compound & space group & system & method & remark & result & measured \\
\hline
gas-phase dissociative ionization e⁻ + Se(OH)(OEt) → Se(OH)⁺ + OEt + 2 e⁻ & - & - & ωB97M-V//ωB97X-D3(BJ) & not checked against measurements; a structure keeps a stray imaginary mode & minimum energy thermochemically required for the reaction at 0 K 11.48 eV & - \\
elementary step CH₂CHCH* + * → CHCHCH* + H* on NiSi₂(111) with Si termination & - & - & optB88-vdW//rev-vdW-DF2 & not checked against measurements & energy of reaction with all species adsorbed separately 0.32 eV & - \\
S segregated at the fcc Cu Σ5 (310)[001] symmetric tilt GB & - & substitutional at Cu site, 4.95 solute atoms/nm² & LAK + Landauer transport & the same calculation in r2SCAN missed its lab check on pure metals' clean boundaries; the solute changed the boundary's structure & increase in resistance-area product over the clean boundary 0.546 fΩ m²; resistance–area product (RA) 0.704 fΩ m²; mean reflection coefficient for electrons 44.5 %; G/A (Landauer) 0.6329 ×10¹⁵ S/m² & - \\
non-crystalline InGaZnO₄ formed by cooling at 3 kelvin per picosecond & - & Ga atom (bonded to 4 O; 3.33 Å from the defect) at an O vacancy holding one H (charge +1; as H on metal; the missing O was bonded to 2 In and 1 Ga; nearest metals Ga at 1.9 Å, In at 2.0 Å, In at 2.4 Å, Ga at 3.3 Å and Zn at 3.4 Å) & DFT-r2SCAN & not checked against measurements; a learned potential made the glass; without the cell's charged background, about 0.2 eV higher per unit of positive charge; with the core hole its sign may differ & initial-state ΔBE(Ga 1s) vs. the Ga mean in the defect-free film 0.10 eV; initial-state gallium 1s core-electron binding energy minus that of the same atom without the defect 0.04 eV & - \\
reaction 2 Ta(CH3O)5(g) + 11 [Al(CH3)2Cl]2(g) → Ta2Al(s) + 10 Al(CH3O)(CH3)2(g) + 11 Al(CH3)Cl2(g) + 13 CH3(g) & - & - & RPBE//rev-vdW-DF2 & this method missed its lab check, putting depositions too far uphill & ZPE-uncorrected reaction energy (electronic energies only) 32.43 eV; free energy of reaction, ΔGr, at 200 °C and a partial pressure of 1 bar for each gas 13.87 eV; free energy of reaction, ΔGr, at 300 °C and a partial pressure of 1 bar for each gas 10.43 eV; free energy of reaction, ΔGr, at 400 °C and a partial pressure of 1 bar for each gas 7.02 eV & - \\
beta-N₄Si₃ & - & Au at the Si position, global-minimum configuration found for each charge state & DD-r2SCAN & not checked against measurements & ε(−2/−3) − Ev 3.98 eV; pressure dependence of the (-2/-3) level above EV, d(ET − EV)/dP -2 meV/GPa; linear pressure coefficient of E_CBM − ε(-2/-3) 16 meV/GPa & - \\
Zr-O cleavage by aqueous HO₂⁻ (O-O bond preserved) in a Zr(OH)₃-OZr(OH)₃ cluster representing ZrO₂ & - & 3 additional explicit water molecules, 1 M etchant, pathway in which the metal first binds the incoming group & LC-ωPBE-D3(BJ)/SMD//B3LYP-D4 & this method missed its lab check; the change with temperature is unreliable; the metal has fewer neighbors than in many solids, so may react far more easily than its film; the metal may hold too few waters; ωB97M-V's barriers on metals are below measured ones; forms with a further bridge, which can be much lower, were left out & log10 of the pseudo-first-order Eyring rate constant per bond in s⁻¹ at 80 °C and 1 mol/L etchant 5.0 & - \\
pristine C54-TiSi₂(001) & - & reaction Hf(OtBu)4 → C16H35HfO4* + H* (by C-H scission; Hf(OtBu)4 = tetrakis(tert-butoxo)hafnium), A = 1.57 nm² per cell & rev-vdW-DF2//r2SCAN+rVV10 & r2SCAN+rVV10 missed its lab check on barriers; the slab has a lower form & Ea from the adsorbed state 0.84 eV; apparent barrier (transition state vs. separated reactants) -2.36 eV & - \\
pristine Ru(0001) & - & surface Ru atom (bonded to 9 Ru, and to N of the adsorbate; 0.1 Å above the adsorbate-free surface's top heavy atom) beside intact adsorbed HNMe2, areal coverage of 0.99 per square nanometer & r2SCAN+rVV10 & - & min. Ru-Ru bond distance 2.62 angstrom; longest Ru-Ru bond distance 2.73 angstrom; substrate–adsorbate bond distance d(Ru–N) 2.23 angstrom & - \\
CTa & Fm-3m & random distribution of carbon vacancies, 12% of C sites, equivalent to 5.8 per 100 total lattice sites & DFT-PBEsol & - & mass per unit volume 14.7 g/cm^3; ΔV/V0 vs. the defect-free crystal with equal site count (uncertainty ≥ 0.5 percentage points) -1.1 % & - \\
amorphous SiO₂ with 4.1 OH/nm² & - & tetrakis(tert-butoxo)hafnium adsorbed on a full inhibitor layer of bis(dimethylamino)dimethylsilane (bound by SiMe2(NMe2)2 + H* → SiC4H12N* + C2H7N; 2.1 per nm²), less one molecule per cell,, A = 1.45 nm² per cell & r2SCAN+rVV10 & not checked against measurements; crowded by its periodic images; one patch of a glass that a learned potential made; the reference layer relaxed to a lower form; the slab has a lower form & molecular E_ads, negative for exothermic adsorption -1.07 eV & - \\
AsGa & F-43m & ordered Si-for-As substitution (1 per 8 As sites), neutral Ga₈As₇Si supercell, space group F-43m, uniaxial tension along [111], all other stress components relaxed & RPBE & not checked against measurements; earlier instabilities weren't tested & ideal strength in tension (first peak of the true stress vs. strain curve) 10.0 GPa; engineering tensile strain at peak stress 15 %; relative change in theoretical tensile strength σth vs. the pure host 4.6 % & - \\
short-circuited Mo(110)/Pca2_1-Hf₀.₅Zr₀.₅O₂(001)/Mo(110) heterostructure & - & 8 cation planes thick, ordered alloy, bcc Mo strained to fit the film, abrupt single-domain model, polarization counted from cubic fluorite, with 1/2 O removed for each outermost cation at its top interface, polarized away from the top interface & TASK on r2SCAN+rVV10 geometries & not checked against measurements & Δ(E_CBM − EF) at the top interface relative to the stoichiometric termination -0.16 eV & - \\
a-In–Ga–Zn–O with cation ratio In:Ga:Zn = 1:1:4 & - & O atom (bonded to 2 Ga and 2 Zn; 2.94 Å from the defect) at an O vacancy holding one H (charge +1; as H on metal; the missing O was bonded to 1 In, 1 Ga and 2 Zn; nearest metals Ga at 1.9 Å, Zn at 2.0 Å, In at 2.5 Å, Zn at 2.6 Å and Zn at 3.3 Å) & DFT-r2SCAN & not checked against measurements; a learned potential made the glass; without the cell's charged background, about 0.2 eV higher per unit of positive charge; with the core hole its sign may differ & initial-state ΔBE(O 1s) vs. the O mean in the defect-free film 1.46 eV; initial-state oxygen 1s core-electron binding energy minus that of the same atom without the defect 0.15 eV & - \\
otherwise H-passivated Ge(001)-2×1 surface & - & reaction SiH3CH3(g) → SiH3* + CH3* (dissociative adsorption) at the two atoms of one dimer (bare Ge and bare Ge), A = 2.56 nm² per surface cell & HSE06-D3(BJ)//r2SCAN+rVV10 with a ωB97M-V cluster correction & not checked against measurements & E_ads before reaction (negative = bound) -0.57 eV; E(product) − E(separated reactants) -1.66 eV & - \\
CH₂NH* → CH₂* + NH* reaction on aluminum-terminated γ-TiAl(110) & - & - & RPBE//rev-vdW-DF2 & not checked against measurements & energy of reaction with all species adsorbed separately -1.24 eV & - \\
wurtzite GaN alloyed with Zn and Ti at 4.17% and 4.17% of the cation sites, respectively & - & zero stress, single Ga₄₄Zn₂Ti₂N₄₈ SQS, monodomain state & r2SCAN+rVV10 & - & piezoelectric tensor component e33 at fixed internal coordinates -0.92 C/m2; ionic contribution to the piezoelectric coefficient e33 1.73 C/m2; clamped-ion elastic stiffness C33 453 GPa & - \\
free-standing (001) slab of tetragonal (P42/nmc) Hf₀.₅Zr₀.₅O₂ with 6 cation layers & - & indexed on a 3.6 × 3.6 × 5.2 Å cell, Hf and Zr in alternate planes, at +3% biaxial strain, bare, held to its symmetry & one-shot HSE06 on r2SCAN+rVV10 orbitals and geometries & this method missed its lab check; keeps its phase only while its symmetry is held; the k-mesh can miss a band edge & ionisation energy from the bulk band edge (mean of both faces) 8.51 eV & - \\
SiO* dissociation to O* and Si* on the Mo(111) surface & - & - & rev-vdW-DF2 & this method missed its lab check & activation energy (Ea) relative to the adsorbed reactant state 0.45 eV; TS energy vs. gas-phase reactant -3.67 eV & - \\
a rearranged form of fluorinated rutile TiO2(110), with terminal F and bridging F, after adsorbing 1.7 HF per nm² & - & 1.15 nm² cell & r2SCAN+rVV10 & a rebuilt layer, which a real surface needn't reach; sensitive to the slab's thickness & vacuum level offset between the modified and unmodified surfaces (modified minus unmodified), referenced to the bulk-like region of the slab -0.44 eV & - \\
Si & Fd-3m & ordered alloy with Ge on 1 of 16 Si sites, neutral Si15Ge cell of symmetry F-43m, in tension along [111], other stresses relaxed & DFT-r2SCAN & - & strain energy at 1% tensile strain 1.2 meV/atom; strain energy at 2.5% tensile strain 7.4 meV/atom; strain energy at 5% tensile strain 28.7 meV/atom; strain energy at 7.5% tensile strain 62.5 meV/atom; strain energy at 10% tensile strain 107.1 meV/atom; strain energy at 12.5% tensile strain 160.4 meV/atom & - \\
wurtzite CdS & P63mc & Si on S's site, in the growth that favours it most, with chemical potentials relative to the elements of 0 eV for Si and -1.57 eV for S & r2SCAN+rVV10 with HSE06 band edges & an unsure finite-size correction; not checked against measurements & formation energy E_f of the defect with charge +4 for a Fermi level at the top of the valence band -0.34 eV & - \\
solid Ga(BH4)(Me)2 & - & crystallizing as discrete molecules in P212121, with Z = 4 for the primitive cell & r2SCAN+rVV10//rev-vdW-DF2 & the same calculation in rev-vdW-DF2 missed its lab check on differences between like compounds; melting and decomposition are ignored & log10 VP (Pa, -75 °C) -1.1; log10 VP (Pa, -25 °C) 2.1; log10 VP (Pa, 25 °C) 4.3; sublimation temperature T_sub at a vapour pressure of 1 mmHg 248 K & - \\
wurtzite GaN & P6₃mc & As at the N position, total magnetic moment 1 μB for q = +1 and 0 μB for q = 0 & DFT-HSE06 & - & ε(+1/0) − Ev 0.41 eV; Ec − ε(+1/0) 2.80 eV & GaN (P63mc): defect level above the valence band = 0.6 eV (for As, donor-like state, approximate value) \\